Simulation summary

r2SCAN+rVV10 gives an N atom (in a molecule with no bond to the surface; bonded to 2 C and Ta; N-C 1.45 Å, N-Ta 1.97 Å) of intact adsorbed Ta(NMe2)5 on bare NiAl(110) surface (at a coverage of 1.08/nm²) a height above the adsorbate-free surface's top heavy atom of 6.9 Å. r2SCAN+rVV10 gives a Xe atom (no bond to the surface) of reacted XeF2 (split into Xe (with no bond to the surface) and 2 × F (on Hf)) on hydroxylated monoclinic HfO2(-111), with 2.3 terminal OH, 2.3 bridging OH and 2.3 H2O per nm² (coverage 0.76 per nm²) (remark: other products may be lower) a height above the adsorbate-free surface's top heavy atom of 1.6 Å. r2SCAN+rVV10 predicts that a Cl atom (in Cl3Si; bonded to Si; Cl-Si 2.03 Å; one of 4 alike) of the adsorbed product of the step Si2Cl6 → SiCl3* + SiCl3* (SiCl3 = trichlorosilyl) on bare InP(110) (coverage 0.68 per nm²) (remark: the product may have lower forms) has a height above the adsorbate-free surface's top heavy atom of 3.2 Å. r2SCAN+rVV10 gives an N atom (in C4H12N2Si; bonded to 2 C and Si; N-C 1.38 to 1.45 Å, N-Si 1.75 Å) of the adsorbed product of the step N-SiH(NMe2)2* + H → N-SiH(NMe2)(NMeCH2)* + H2 (earlier: SiH(NMe2)3 binds at N-H and loses NMe2 as HNMe2) on β-Si3N4(0001) with 6.0 NH2 and 6.0 NH per nm² (coverage 0.67 per nm²) (remark: the product may have lower forms) a height above the adsorbate-free surface's top heavy atom of 2.4 Å. r2SCAN+rVV10 gives an F atom (bonded to Al of the surface; F-surface Al 1.64 Å) of the adsorbed product of the step WF5* → WF4* + F* (earlier: WF6 dissociates at its bond to F) on clean α-Al₂O₃(0001) slab (at a coverage of 0.73/nm²) (remark: the product may have lower forms) a height above the adsorbate-free surface's top heavy atom of 2.4 Å. r2SCAN+rVV10 gives an F atom (bonded to Mo; F-Mo 1.83 Å; one of 2 alike) of intact adsorbed MoF6 on bare anatase TiO2(101) (coverage 0.86 per nm²) (remark: at best metastable, as a reacted form is lower) a height above the adsorbate-free surface's top heavy atom of 1.8 Å. r2SCAN+rVV10 gives an F atom (bonded to C; F-C 1.37 Å; one of 3 alike) of intact adsorbed hexafluoroacetylacetone (enol) on bare MgO(100) surface (at a coverage of 0.71/nm²) (remark: at best metastable, as a reacted form is lower; a bond of the surface opens) a height above the adsorbate-free surface's top heavy atom of 2.5 Å. r2SCAN+rVV10 gives a Cl atom (in Cl3Si; bonded to Si; Cl-Si 2.05 Å) of the adsorbed product of the step Si2Cl6 → SiCl3* + SiCl3* (SiCl3 = trichlorosilyl) on Ru(0001), with a quarter layer of O in hcp hollows (2×2) (coverage 0.99 per nm²) (remark: the product may have lower forms) a height above the adsorbate-free surface's top heavy atom of 2.7 Å. r2SCAN+rVV10 predicts that an F atom (in F5W; bonded to W, and to Co of the surface; F-W 2.01 Å, F-surface Co 2.09 Å; one of 2 alike) of the adsorbed product of the step WF6 → WF5* + F* on clean Co(0001) surface (at a coverage of 1.19/nm²) (remark: the product may have lower forms) has a height above the adsorbate-free surface's top heavy atom of 2.1 Å.